Simulation summary

| Compound | Space group | Theory | Volume [Å³/atom] |
|---|---|---|---|
| Rb$_3$Lu$_2$Br$_9$ | P-3m1 | DFT (PBE) | 37.3 |
| LaPtAl$_3$ | I4mm | DFT (PBE) | 20.6 |
| Na$_2$FeF$_4$ | Pbam | r2SCAN+U | 12.3 |
| cubic Cs2F6InSc | Fm-3m | r2SCAN+rVV10 | 19.8 |